Calculated properties

Compound, Case, Method, Remark, Result
wet-etch step in which F⁻(aq) cleaves the B-O bond of BF₂-OSi(OH)₃ (model cluster for borosilicate glass), "3 further explicit waters, etchant at 1 mol/L, associative path", ωB97M-V/SMD//B3LYP-D4, this method missed its lab check; the vibrations don't confirm a saddle, "Gibbs energy of the second transition state relative to the separated reactants (B-F forms, B-O breaks and H transfer, 25 °C) 19.7 kJ/mol"
aqueous-phase Si–H scission by OH⁻ in the SiH(SiH₃)₂-H cluster model of Si, "2 further explicit waters, etchant at 1 mol/L, associative path", ωB97M-V/SMD//B3LYP-D4, "this method missed its lab check; no saddle was found, so a constrained structure stands in for it", Gibbs free energy change ΔG on going from the separated reactants to the second TS (Si–H scission) at 25 °C 52.6 kJ/mol
the aqueous cleavage of the Si-N bond of Si(NH2)3-NH2 (a cluster model of silicon nitride) by water (helped by H3PO4), "3 further explicit waters, etchant at 1 mol/L, associative path", PBE0-D3(BJ)/SMD//B3LYP-D4, "this method missed its lab check; in ωB97M-V/SMD it lies below a neighboring minimum, so is no barrier from that side", "ΔG(TS2, 2 H transfers) vs. separated reactants at 25 °C -29.1 kJ/mol"
Si–O bond cleavage in Si(OSiH₃)₂(OH)-OH (SiO₂ cluster model) by HF with H₃PO₄ in aqueous solution, "3 further explicit waters, etchant at 1 mol/L, its parts already together, associative path", LC-ωPBE-D3(BJ)/SMD//B3LYP-D4, "this method missed its lab check; in ωB97M-V/SMD it lies below a neighboring minimum, so is no barrier from that side", "ΔG of TS2 vs. separated reactants (H transfer, 25 °C) 28.6 kJ/mol"
the aqueous cleavage of the Ge-Si bond of GeH(SiH3)F-SiH3 (a cluster model of SiGe) by OH⁻, "3 further explicit waters, etchant at 1 mol/L, associative path", LC-ωPBE-D3(BJ)/SMD//B3LYP-D4, this method missed its lab check, Gibbs free energy change ΔG on going from the separated reactants to the second TS (Ge–Si scission) at 25 °C 118.5 kJ/mol
the aqueous cleavage of the Nb-N bond of NbO(OH)2-NHNbO(OH)2 (a cluster model of the oxidised surface of a nitride of Nb) by HF, "3 further explicit waters, etchant at 1 mol/L, a path on which the metal first binds the new group", ωB97M-V/C-PCM//B3LYP-D4, "this method missed its lab check; in ωB97M-V/SMD it lies below a neighboring minimum, so is no barrier from that side; includes the metal's uptake of water; the metal may hold too few waters; forms with a further bridge, which can be much lower, were left out", "ΔG of TS2 vs. separated reactants (H transfer, 25 °C) -88.5 kJ/mol"
"the aqueous cleavage of the Zn-O bond of Zn(OH)(H2O)2-OZn(OH)(H2O)2 (a cluster model of an oxide of In, Ga, Zn or Sn, such as IGZO or ITO) by H2PO4⁻", "3 further explicit waters, etchant at 1 mol/L, a path on which the metal first binds the new group", r²SCAN-D4/SMD//B3LYP-D4, "this method missed its lab check; in ωB97M-V/SMD it lies below a neighboring minimum, so is no barrier from that side; includes the metal's uptake of water; the metal may hold too few waters; forms with a further bridge, which can be much lower, were left out", "ΔG of TS2 vs. separated reactants (H transfer, 25 °C) -47.6 kJ/mol"
"aqueous-phase Si–O bond cleavage by H2O, aided by NH₃, in the SiO_xN_y model cluster Si(NH₂)₃-OSiH₃", "3 further explicit waters, etchant at 1 mol/L, associative path", ωB97M-V/C-PCM//B3LYP-D4, "this method missed its lab check; in ωB97M-V/SMD it lies below a neighboring minimum, so is no barrier from that side", "ΔG of TS2 vs. separated reactants (H transfer, 25 °C) 60.8 kJ/mol"
aqueous cleavage of the Si-O bond of Si(SiH3)3-OH (a cluster model of silicon) by acid hydrolysis with H3O⁺, "3 further explicit waters, etchant at 1 mol/L, associative path", PBE0-D3(BJ)/SMD//B3LYP-D4, "this method missed its lab check; no saddle was found, so a constrained structure stands in for it; probably too high, as the hydronium must stay beside the bond", Gibbs free energy change ΔG on going from the separated reactants to the second TS (Si–O scission) at 25 °C 79.9 kJ/mol
the aqueous cleavage of the Si-Ge bond of Si(SiH3)2(OH)-GeH3 (a cluster model of SiGe) by OH⁻, "3 further explicit waters, etchant at 1 mol/L, associative path", r²SCAN-D4/SMD//B3LYP-D4, "this method missed its lab check; no saddle was found, so a constrained structure stands in for it", Gibbs free energy change ΔG on going from the separated reactants to the second TS (Si–Ge scission) at 25 °C 5.2 kJ/mol
reaction of the F⁻ anion with SiF₃–NHCH₃ (model compound for SiCN) that cleaves the Si–N linkage in water, "3 further explicit waters, etchant at 1 mol/L, associative path", DLPNO-CCSD(T)/CBS//B3LYP-D4 plus ωB97M-V/SMD solvation, "this method missed its lab check; in ωB97M-V/SMD it lies below a neighboring minimum, so is no barrier from that side", "ΔG(separated reactants → transition state 2) for forming the Si–O bond at 25 °C 16.9 kJ/mol; G_rel of the 3rd TS (3 H transfers, T = 25 °C, separated reactants as reference) 20.5 kJ/mol"
reaction of the F⁻ anion with SiH₂(GeH₃)–GeH₃ (model compound for SiGe) that cleaves the Si–Ge linkage in water, "4 further explicit waters, etchant at 1 mol/L, associative path", LC-ωPBE-D3(BJ)/SMD//B3LYP-D4, "this method missed its lab check; no saddle was found, so a constrained structure stands in for it", Gibbs free energy change ΔG on going from the separated reactants to the second TS (Si–Ge scission) at 25 °C 91.0 kJ/mol; Gibbs energy ΔG of transition state 3 (silicon–oxygen bond formation) at 25 °C with respect to the reactants at infinite separation 91.2 kJ/mol